Computed values

According to r²SCAN, a substitutional Ge impurity at the Zr site paired with a substitutional Nb impurity at the Zr site in monoclinic zirconia (P21/c) (ground-state configuration in each charge state) (remark: not checked against measurements) has a relaxation volume (charge -2, Fermi level at the valence band top) of 9.4 Å³ and a relaxation volume (charge -2, Fermi level at the conduction band bottom) of 9.2 Å³.
At the HSE06 level, a substitutional As impurity at the N site paired with a substitutional P impurity at the N site in gallium nitride (ground-state configuration in each charge state) (remark: not checked against measurements) shows a relaxation volume (charge 0) of 31.7 Å³, a slope of the formation energy with tensile biaxial strain in the (001) plane (charge 0) of -571 meV/%, a slope of the formation energy with tensile strain under uniaxial stress along [100] (charge 0, minimum over orientations) of -198 meV/% and a slope of the formation energy with tensile strain under uniaxial stress along [100] (charge 0, maximum over orientations) of -186 meV/%.
According to HSE06, a substitutional Be impurity at the Al site paired with a substitutional Mg impurity at the Al site in aluminum nitride (ground-state configuration in each charge state) (remark: the pair may not be bound; not checked against measurements) has a relaxation volume (charge -2, Fermi level at the valence band top) of 1.6 Å³, a relaxation volume (charge -2, Fermi level at the conduction band bottom) of -12.4 Å³, a slope of the formation energy with tensile biaxial strain in the (001) plane (charge -2, Fermi level at the valence band top) of -261 meV/%, a slope of the formation energy with tensile strain under uniaxial stress along [100] (charge -2, Fermi level at the valence band top, minimum over orientations) of -95 meV/% and a slope of the formation energy with tensile strain under uniaxial stress along [100] (charge -2, Fermi level at the valence band top, maximum over orientations) of -90 meV/%.
At the r²SCAN level, a substitutional Sc impurity at the Hf site paired with a substitutional Sr impurity at the Hf site in HZO (Pc) (chemically ordered alloy, most stable configuration at every charge state) (remark: the pair may not be bound; not checked against measurements) shows a relaxation volume (charge -3, Fermi level at the valence band top) of 16.8 Å³, a relaxation volume (charge -3, Fermi level at the conduction band bottom) of 10.6 Å³, a slope of the formation energy with tensile biaxial strain in the (001) plane (charge -3, Fermi level at the valence band top) of -262 meV/% and a slope of the formation energy with tensile strain under uniaxial stress along [100] (charge -3, Fermi level at the valence band top) of -10 meV/%.
According to DD-r²SCAN, a substitutional Cr impurity at the Ga site in gallium arsenide (ground-state configuration in each charge state) has a relaxation volume (charge 0) of 1.2 Å³, a slope of the formation energy with tensile biaxial strain in the (001) plane (charge 0, minimum over orientations) of -42 meV/%, a slope of the formation energy with tensile biaxial strain in the (001) plane (charge 0, maximum over orientations) of 11 meV/%, a slope of the formation energy with tensile strain under uniaxial stress along [110] (charge 0, minimum over orientations) of -56 meV/% and a slope of the formation energy with tensile strain under uniaxial stress along [110] (charge 0, maximum over orientations) of 14 meV/%.
At the DD-r²SCAN level, B on Si's site next to a vacancy of Si in 4H-SiC (P63mc) (in its lowest form at each charge) (remark: the spin is unsure; not checked against measurements) shows a relaxation volume (charge -1, Fermi level at the valence band top) of -2.6 Å³, a relaxation volume (charge -1, Fermi level at the conduction band bottom) of -3.1 Å³, a slope of the formation energy with tensile biaxial strain in the (001) plane (charge -1, Fermi level at the valence band top) of 95 meV/%, a slope of the formation energy with tensile strain under uniaxial stress along [100] (charge -1, Fermi level at the valence band top, minimum over orientations) of -1 meV/% and a slope of the formation energy with tensile strain under uniaxial stress along [100] (charge -1, Fermi level at the valence band top, maximum over orientations) of 65 meV/%.
According to DD-r²SCAN, a substitutional Y impurity at the Zr site paired with the O vacancy in zircon-type ZrSiO4 (ground-state configuration in each charge state) (remark: not checked against measurements) has a relaxation volume (charge -1, Fermi level at the valence band top) of 4.3 Å³, a relaxation volume (charge -1, Fermi level at the conduction band bottom) of 0.0 Å³, a slope of the formation energy with tensile biaxial strain in the (001) plane (charge -1, Fermi level at the valence band top) of -84 meV/%, a slope of the formation energy with tensile strain under uniaxial stress along [100] (charge -1, Fermi level at the valence band top, minimum over orientations) of -55 meV/% and a slope of the formation energy with tensile strain under uniaxial stress along [100] (charge -1, Fermi level at the valence band top, maximum over orientations) of -25 meV/%.
According to HSE06, a substitutional Sb impurity at the Y site in cubic yttrium oxide (ground-state configuration in each charge state) (remark: not checked against measurements) has a relaxation volume (charge -2, Fermi level at the valence band top) of 14.6 Å³, a relaxation volume (charge -2, Fermi level at the conduction band bottom) of 5.3 Å³, a slope of the formation energy with tensile biaxial strain in the (001) plane (charge -2, Fermi level at the valence band top, minimum over orientations) of -155 meV/%, a slope of the formation energy with tensile biaxial strain in the (001) plane (charge -2, Fermi level at the valence band top, maximum over orientations) of -121 meV/%, a slope of the formation energy with tensile strain under uniaxial stress along [110] (charge -2, Fermi level at the valence band top, minimum over orientations) of -71 meV/% and a slope of the formation energy with tensile strain under uniaxial stress along [110] (charge -2, Fermi level at the valence band top, maximum over orientations) of -26 meV/%.
At the DD-r²SCAN level, a substitutional Sn impurity at the Ge site paired with the Si vacancy in zinc-blende SiGe (chemically ordered alloy, most stable configuration at every charge state) (remark: the spin is unsure; not checked against measurements) shows a relaxation volume (charge 0) of -9.6 Å³, a slope of the formation energy with tensile biaxial strain in the (001) plane (charge 0) of 68 meV/%, a slope of the formation energy with tensile strain under uniaxial stress along [110] (charge 0, minimum over orientations) of -23 meV/% and a slope of the formation energy with tensile strain under uniaxial stress along [110] (charge 0, maximum over orientations) of 88 meV/%.
At the PBEsol level, the Zn interstitial in θ-alumina (lowest-energy state along the hop path) (remark: a rival form or path lies close; not checked against measurements) shows a relaxation volume (charge 0) of 17.8 Å³.
According to r²SCAN, a vacancy of Ge next to a vacancy of Ge in diamond-cubic Ge (Fd-3m) (in its lowest form at each charge) (remark: the spin is unsure) has a relaxation volume (charge 0) of -26.9 Å³, a slope of the formation energy with tensile biaxial strain in the (001) plane (charge 0) of 157 meV/%, a slope of the formation energy with tensile strain under uniaxial stress along [110] (charge 0, minimum over orientations) of 23 meV/% and a slope of the formation energy with tensile strain under uniaxial stress along [110] (charge 0, maximum over orientations) of 131 meV/%.
According to DD-r²SCAN, N on Te's site next to interstitial H in ZnTe (F-43m) (in its lowest form at each charge) (remark: not checked against measurements) has a relaxation volume (charge 0) of -22.0 Å³, a slope of the formation energy with tensile biaxial strain in the (001) plane (charge 0) of 64 meV/%, a slope of the formation energy with tensile strain under uniaxial stress along [110] (charge 0, minimum over orientations) of 7 meV/% and a slope of the formation energy with tensile strain under uniaxial stress along [110] (charge 0, maximum over orientations) of 56 meV/%.